Simulation summary

Q: What does PET-OMat-S (machine-learned potential) give for NiCo2Cd3 in P4/mmm, #123?
A: The GH is 25.74 GPa, the Young's modulus (Voigt–Reuss–Hill average) is 71.43 GPa, the C11 is 109.0 GPa, the C12 is 107.1 GPa, the C13 is 102.0 GPa and the C33 is 111.0 GPa.

Task: estimate the PET-OMAD-S (machine-learned potential) result for TaSi3C4 in R3m, #160 (remark: doubtful: the cell is unstable against strain in DFT).
Answer: GH 101.4 GPa, Young's modulus (Voigt–Reuss–Hill average) 261.5 GPa, C11 402.0 GPa, C12 96.54 GPa, C13 105.0 GPa and C33 449.2 GPa

Task: estimate the MACE-MPA-0 (machine-learned potential) result for Nb2CoSi2 in Immm, #71.
Answer: GH 130.0 GPa, Young's modulus (Voigt–Reuss–Hill average) 323.1 GPa, Poisson's ratio (Hill) 0.243, polycrystalline longitudinal elastic wave velocity vl 7.374 km s⁻¹, polycrystalline shear wave velocity 4.298 km s⁻¹ and θD from the mean sound velocity 586.1 K

Task: estimate the optPBE-vdW result for InGa3P3Sb in P3m1, #156.
Answer: GH 33.40 GPa, Young's modulus (Voigt–Reuss–Hill average) 84.03 GPa, C11 103.7 GPa, C12 40.50 GPa, C13 25.27 GPa and C33 131.6 GPa